Simulation summary

Within DFT-HSE06, tungsten diarsenide (C2/m, No. 12) ((001) biaxial strain, ε = +1.6%) is found to have a calculated electronic band gap of 0.00 eV.